Simulation summary

Within PET-MAD (a learned potential), a (11-24) GB in Ru modeled in a cell enlarged by a factor of 2 with C substituting for Ru at the site of small Voronoi volume is found to have a grain boundary segregation energy per defect of 1.65 eV and a grain boundary expansion of 0.496 Å.
the Cu Σ13(510) GB + C_i (site 2) was studied in DFT (r2SCAN), where its grain boundary segregation energy per defect equals -0.768 eV, its grain boundary expansion equals 0.404 Å and its specific grain boundary resistance equals 0.4034 fΩ m².
Within r2SCAN (relaxing), the Cu Σ13(134) GB + S_i (site 1) is found to have a grain boundary segregation energy per defect of -0.782 eV, an E_GB of 0.562 J m⁻², a grain boundary expansion of 0.695 Å and a specific grain boundary resistance of 0.5875 fΩ m².
a (10-14) grain boundary in ruthenium with oxygen occupying interstice 2 and replacing the host atom at the spacious site was studied in DFT (r2SCAN), where its grain boundary segregation energy per defect equals -1.61 eV, its E_GB equals -0.0192 J m⁻², its grain boundary expansion equals 0.913 Å and its specific grain boundary resistance equals 0.9782 fΩ m².
a (20-23) grain boundary in Ru with interstitial S at site 1 was studied in PET-MAD (a learned potential), where its grain boundary segregation energy per defect equals -1.59 eV, its E_GB equals 0.678 J m⁻² and its grain boundary expansion equals 0.489 Å.
Cu Σ11(113) GB + O_i (site 1, 2× supercell) was studied in PET-MAD (a learned potential), where its grain boundary segregation energy per defect equals -0.623 eV, its E_GB equals -0.124 J m⁻² and its grain boundary expansion equals 0.416 Å.
Within PET-MAD (a learned potential), the Σ3(111) Cu grain boundary with two vacancies (large-volume site and compressed site, 3-fold supercell) is found to have a grain boundary segregation energy per defect of -0.0462 eV and a grain boundary expansion of 0.968 Å.
Within DFT (r2SCAN), the Mo Σ5(310) grain boundary with substitutional S at the loose site in a 3-fold supercell is found to have a grain boundary segregation energy per defect of -1.68 eV, an E_GB of 1.26 J m⁻², a grain boundary expansion of 0.532 Å and a specific grain boundary resistance of 0.8576 fΩ m².
a vacancy-containing (20-23) GB in Ru (tight site vacant) was studied in PET-MAD (a learned potential), where its grain boundary segregation energy per defect equals -1.99 eV, its E_GB equals 1.67 J m⁻² and its grain boundary expansion equals 0.253 Å.
Within DFT (r2SCAN), a Σ9(221) copper bicrystal whose boundary holds sulfur at the small-volume substitutional site and carbon at both the large-volume substitutional site and interstitial positions 1 and 3 is found to have a grain boundary segregation energy per defect of -0.879 eV, an E_GB of -2.07 J m⁻², a grain boundary expansion of 2.27 Å and a specific grain boundary resistance of 2.147 fΩ m².
the Co Σ5(310) grain boundary with N at interstitial site 1 was studied in PET-OMATPES (a learned potential), where its grain boundary segregation energy per defect equals -0.426 eV and its grain boundary expansion equals 0.360 Å.
a Σ13(510) grain boundary in Mo with C in hole 1 and C for its tight atom was studied in DFT (r2SCAN), where its grain boundary segregation energy per defect equals -1.53 eV, its E_GB equals 0.0146 J m⁻², its grain boundary expansion equals 0.771 Å and its specific grain boundary resistance equals 0.9773 fΩ m².
the Ir Σ11(332) GB with Cl substituted at both its most open and its most compressed site was studied in DFT (r2SCAN), where its grain boundary segregation energy per defect equals -2.71 eV, its grain boundary expansion equals 1.34 Å and its specific grain boundary resistance equals 0.7913 fΩ m².
Within PET-MAD (a learned potential), a (20-21) grain boundary in Ru with C in hole 1 and O in hole 2 is found to have a grain boundary segregation energy per defect of -0.842 eV, an E_GB of -0.302 J m⁻² and a grain boundary expansion of 0.508 Å.